First-principles data

AlAs2In7Sb6 in Pm; PET-MAD-S 1.6 (machine-learned potential); volume 32.5 A^3/atom
C4Zr5 in R-3m; PBEsol; volume 14.1 A^3/atom
Ba4SrPbN2Bi2 in Cmmm; SevenNet-0 (machine-learned potential); volume 33.5 A^3/atom
AgCuPd4 in C2/m, same cell size and shape as Pd4CuIn; r2SCAN; ⟨dNN⟩ 2.730 angstrom; average distance from the Ag site to its 12 nearest neighbors 2.797 angstrom
Sc2CoAl4Ge2 in I4/mmm, -2.4% biaxial strain in the (100) plane; PET-OMat-S (machine-learned potential); strain energy per atom 13.61 meV atom⁻¹; ⟨σ∥⟩ (tension positive) -5.547 GPa
S2Sn5Te3 in R-3m; PET-OMAD-S (machine-learned potential); elastic stiffness c44 42.93 GPa; ν (Hill average) 0.312; polycrystalline longitudinal sound velocity 3.549 km/s; isotropic aggregate VS 1.855 km/s; Debye temperature from elastic constants 203.9 K
BaO7Ti2Zr in C2; AM05; electron effective mass m* 1.99 mₑ
As4Sn3 in P-43m, at a pressure of 3 GPa; PBEsol; electron effective mass m* 0.24 mₑ